| Crystal | Symmetry | Case | Functional | Remark | Result |
|---|---|---|---|---|---|
| tetragonal AlAg | P4/mmm | neutral Al vacancy (next to 4 Ag and 8 Al), 24-site supercell | GGA-PBE | doubtful | density of states within about 0.4 eV of the Fermi level 0.292 states/eV per atom |
| rhombohedral MoCoNi3Si7 | R3m | substitutional Sn on the Si site (site 5 of 7), 1 out of 21 | DFT-LDA | - | density of states within about 0.4 eV of the Fermi level 0.436 states/eV per atom |
| TaNbN2 | Pmma | - | DFT-LDA | - | density of states within about 0.4 eV of the Fermi level 0.185 states/eV per atom |
| trigonal HfTiN2 | P3m1 | substitutional O on the N site (site 4 of 6), doped with 5.56% oxygen | GGA-PBEsol | - | density of states within about 0.4 eV of the Fermi level 0.361 states/eV per atom |
| orthorhombic Ti2SiGe | Pmmm | - | r²SCAN | - | density of states within about 0.4 eV of the Fermi level 0.564 states/eV per atom |
| Al2SbBi | P4mm | - | optB88-vdW | - | density of states within about 0.4 eV of the Fermi level 0.206 states/eV per atom |
| hexagonal WTiMo2S8 | P-6m2 | neutral Ar in an interstitial position, 36-site supercell | rev-vdW-DF2 | - | density of states within about 0.4 eV of the Fermi level 0.171 states/eV per atom |
| HfZr2TiN4 | P2/m | W substituting for Zr (site 2 of 2), under +1.2% of biaxial strain in the (001) plane ({0001} on the underlying hexagonal axes), 25% W | GGA-PBEsol | - | density of states within about 0.4 eV of the Fermi level 0.391 states/eV per atom |
| tetragonal GeSi2C2Sn | I-4m2 | neutral C interstitial, 54-site supercell | r²SCAN | - | density of states within about 0.4 eV of the Fermi level 0.103 states/eV per atom |
| CoAl7 | P-6m2 | Cu substituting for Co, 1 in 4 | GGA-PBE | - | density of states within about 0.4 eV of the Fermi level 0.443 states/eV per atom; net spin moment of the cell 0.007 μB; largest spin moment on one atom 0.004 μB |
| monoclinic Hf2TaNbC4 | P2/m | neutral C vacancy (next to 3 Hf, 1 Nb and 2 Ta), 32-site supercell | GGA-PBEsol | - | density of states within about 0.4 eV of the Fermi level 0.290 states/eV per atom |
| trigonal Pd2Si | P31m | substitutional Zn on the Si site (site 2 of 2), 1 out of 9 | r²SCAN | - | density of states within about 0.4 eV of the Fermi level 0.284 states/eV per atom |
| cubic TiNbRu2 | Fm-3m | neutral Nb vacancy, 32-site supercell | GGA-PBEsol | - | density of states within about 0.4 eV of the Fermi level 0.610 states/eV per atom |
| La2Bi | I4/mmm | Hf substituting for La (5-fold site), 1 in 20 | RPBE | - | density of states within about 0.4 eV of the Fermi level 1.163 states/eV per atom |
| TaWSe4 | P-6m2 | - | r²SCAN+rVV10 | - | density of states within about 0.4 eV of the Fermi level 0.350 states/eV per atom |
| cubic NiSi2 | Fm-3m | - | WC | - | density of states within about 0.4 eV of the Fermi level 0.292 states/eV per atom |